Calculated properties

palladium(II) selenite (C2/m, No. 12), palladium monovacancy / r2SCAN+rVV10 with HSE06 band edges / acceptor level (0/-1) above Ev 0.43 eV / acceptor level (0/-1) below Ec 1.76 eV / double acceptor level (-1/-2) above Ev 0.57 eV / double acceptor level (-1/-2) below Ec 1.62 eV
β-sodium metagallate, magnesium replacing gallium / r2SCAN with HSE06 band edges (remark: further charges may be stable) / acceptor level (0/-1) above Ev 2.07 eV / acceptor level (0/-1) below Ec 2.59 eV
RbHfF5 (Cmce), Sr on Rb's site / HSE (remark: further charges may be stable) / donor level (+1/0) above Ev 8.38 eV / donor level (+1/0) below Ec 0.73 eV
CuHgSCl (Pmma), Cl vacancy, site 2e at 0.25 0 0.06 / HSE / transition level (+1/-1) above Ev 1.16 eV / transition level (+1/-1) below Ec 0.89 eV
Rb3GePSe7 (P-1), As on Se's site, site 2i at 0.04 0.93 0.69 / HSE / donor level (+1/0) above Ev 0.76 eV / donor level (+1/0) below Ec 1.73 eV / acceptor level (0/-1) above Ev 1.28 eV / acceptor level (0/-1) below Ec 1.22 eV
MgZrN2 (R-3m), Zr on Mg's site / r2SCAN with HSE06 band edges / double donor level (+2/+1) above Ev 2.03 eV / double donor level (+2/+1) below Ec 0.01 eV / donor level (+1/0) below Ec 0.00 eV
tetragonal AISe, indium-on-silver antisite defect / HSE (remark: further charges may be stable) / double donor level (+2/+1) above Ev 0.89 eV / double donor level (+2/+1) below Ec 0.04 eV / donor level (+1/0) above Ev 0.92 eV / donor level (+1/0) below Ec 0.01 eV
4H-carborundum, carbon monovacancy next to sulfur replacing carbon / r²SCAN (remark: S_C–v_C(+4) may not be converged) / transition level (+4/+3) above Ev 0.07 eV
Ag2ZnSnS4 (I-42m), S vacancy / HSE (remark: further charges may be stable) / donor level (+1/0) above Ev 0.21 eV / donor level (+1/0) below Ec 1.13 eV
CuY3GeSe7 (P63, No. 173), chromium replacing copper / HSE / double donor level (+2/+1) above Ev 0.88 eV / double donor level (+2/+1) below Ec 1.18 eV
Ag2HgGeS4 (I-42m), Hg on Ag's site / HSE / donor level (+1/0) above Ev 1.22 eV / donor level (+1/0) below Ec 0.01 eV
BiScO3 (R3c), N on O's site / r2SCAN with HSE06 band edges (remark: further charges may be stable) / transition level (+3/0) above Ev 1.22 eV / transition level (+3/0) below Ec 3.07 eV / acceptor level (0/-1) above Ev 1.35 eV / acceptor level (0/-1) below Ec 2.94 eV
Mo4La3O16F (P-1, No. 2), oxygen-on-fluorine antisite defect / r2SCAN with HSE06 band edges / donor level (+1/0) above Ev 1.76 eV / donor level (+1/0) below Ec 3.33 eV / acceptor level (0/-1) above Ev 1.91 eV / acceptor level (0/-1) below Ec 3.18 eV
NbSbO4 (Pna21, No. 33), antimony monovacancy / HSE / transition level (-1/-3) above Ev 1.04 eV / transition level (-1/-3) below Ec 2.69 eV
lithium tetrafluoroaurate (C2/c, No. 15), europium replacing lithium / r2SCAN with HSE06 band edges / double donor level (+2/+1) above Ev 1.67 eV / double donor level (+2/+1) below Ec 2.67 eV
spinel Sn3N4 (Fd-3m), N on Sn's site, site 8a at 0.12 0.12 0.12 / DD-RSH-CAM (remark: further charges may be stable) / donor level (+1/0) above Ev 1.66 eV / donor level (+1/0) below Ec 0.00 eV